Computed values

Formula & Symmetry & Case & Functional & Remark & Substitution energy [eV] \\
\hline
Ga8PAs6Sb & Pm & Bi substituting for As (site 6 of 6), 1 in 12 & LDA & doubtful: it includes the strain energy of another functional's geometry & 1.10 \\
NbS & P3m1 & Co substituting for Nb, 1 in 18 & PBEsol & - & 1.07 \\
tetragonal Pt$_{3}$Al & P4/mbm & Lu$_{\mathrm{Pt}}$ (site 2 of 3), 1 in 24 & PET-OMAD-S (machine-learned potential) & - & -1.21 \\
Zn6SeTe5 & Cm & Hg substituting for Zn (site 3 of 6), 1 in 18 & PET-MAD-S 1.6+D3(BJ) (machine-learned potential) & - & 0.96 \\
YCu2BiO2Se2 & P4mm & P substituting for Se (site 1 of 2), 1 in 8 & MACE-MPA-0+D3(BJ) (machine-learned potential) & - & 0.83 \\
Mo3Te4 & R-3 & Ta substituting for Mo, 1 in 12 & optB88-vdW & doubtful: it includes the strain energy of another functional's geometry & -0.04 \\
ZrRhSn & P-62c & Ir substituting for Rh (9-fold site), 1 in 12 & r2SCAN+SOC & doubtful: it includes the strain energy of another functional's geometry & 0.20 \\
Al6 As1 N2 P3 & Cm & Zn$_{\mathrm{Al}}$ (site 6 of 6), 1 in 18 & r2SCAN+rVV10 & - & 1.48 \\